Sc5Ga2Si in Fmmm, Nb substituting for Sc (11-fold site), 1 in 20 / rev-vdW-DF2 / density of states within about 0.4 eV of the Fermi energy: 1.105 states/eV per atom
Ta3Co in Pm-3n, Ni substituting for Co, 1 in 8 / PBEsol / density of states within about 0.4 eV of the Fermi energy: 0.799 states/eV per atom